Within rev-vdW-DF2, CH3NH/Mo3Si(110) (Si-terminated) is found to have a net QTAIM charge on the adsorbate of -0.68 e, a work function shift on adsorption at 1 adsorbate per 1.35 nm² of -0.38 eV and an ω_max of the adsorbate (harmonic) of 3340 cm⁻¹. HNMe2-adsorbed clean Cu(111) slab (coverage 1.14 per nm², intact) was studied in r2SCAN+rVV10, where its net atoms-in-molecules (Bader) charge on the adsorbate equals 0.07 e and its work function change upon adsorption equals -1.16 eV. Within rev-vdW-DF2, the Al(CH3)Cl/Mo(321) adsorption system (remark: some starts fell apart, so it may be short-lived) is found to have a net QTAIM charge on the adsorbate of -0.06 e, a work function shift on adsorption at 1 adsorbate per 1.11 nm² of -0.21 eV and an ω_max of the adsorbate (harmonic) of 2996 cm⁻¹. the CH3CH2CH2C/Ir(211) adsorption system was studied in rev-vdW-DF2, where its net QTAIM charge on the adsorbate equals -0.22 e, its work function shift on adsorption at 1 adsorbate per 1.09 nm² equals -0.70 eV and its ω_max of the adsorbate (harmonic) equals 3019 cm⁻¹. adsorbed SiH2SiH2 on the Si-terminated (011) facet of PtSi (axes chosen so that b < a < c) was studied in rev-vdW-DF2, where its net QTAIM charge on the adsorbate equals 0.27 e, its work function shift on adsorption at 1 adsorbate per 1.58 nm² equals -0.15 eV and its ω_max of the adsorbate (harmonic) equals 2142 cm⁻¹. clean p(2×2) Si(100) with tilted (buckled) surface dimers and adsorbed SF4 (coverage 0.85 per nm², intact) was studied in r2SCAN+rVV10 (remark: at best metastable, as a reacted form is lower in r2SCAN+rVV10), where its net atoms-in-molecules (Bader) charge on the adsorbate equals -1.01 e and its adsorption-induced vacuum level shift equals 0.63 eV. acetone adsorbed on Ru(0001), with a quarter layer of O in hcp hollows (2×2) (coverage 0.99 per nm², intact) was studied in r2SCAN+rVV10, where its net atoms-in-molecules (Bader) charge on the adsorbate equals 0.03 e and its work function change upon adsorption equals -1.44 eV. Al(EtCp)(CH3) adsorbed on Al/Ir-terminated IrAl(110) was studied in rev-vdW-DF2, where its net QTAIM charge on the adsorbate equals 0.31 e, its work function shift on adsorption at 1 adsorbate per 1.02 nm² equals -0.98 eV and its ω_max of the adsorbate (harmonic) equals 3058 cm⁻¹.